Computed values

PET-OMat-S (machine-learned potential) gives CsPbBrCl2 (P4/mmm) a ΔE<sub>f</sub> of -1.6 eV per atom.
GGA-PBE predicts that ordered In<sub>0.5</sub>Ga<sub>0.5</sub>As (P3m1) has a ΔE<sub>f</sub> of -0.3 eV per atom.
GGA-PBE predicts that ordered SnS<sub>0.25</sub>Se<sub>0.25</sub>Te<sub>0.5</sub> (Pmm2) has a ΔE<sub>f</sub> of -0.3 eV per atom.
MACE-MPA-0 (machine-learned potential) predicts that Ba2 Bi1 O6 Ta1 (Fm-3m) has a ΔE<sub>f</sub> of -2.7 eV per atom.
LDA gives La1 O6 Pb2 Ta1 (R3) (remark: doubtful: it includes the strain energy of another functional's geometry) a ΔE<sub>f</sub> of -2.5 eV per atom.
GGA-PBEsol gives CoCu2Sn (P-6m2) (remark: not the ground state) a ΔE<sub>f</sub> of 0.5 eV per atom.
LDA gives Mo1 Se6 Ti2 (C2/m) (remark: doubtful: it includes the strain energy of another functional's geometry) a ΔE<sub>f</sub> of -0.9 eV per atom.
RPBE predicts that NaLiBa6N2 (P-6m2) has a ΔE<sub>f</sub> of -0.4 eV per atom.